* TlBi2O4F in C2/m: HSE calculated band gap 2.64 eV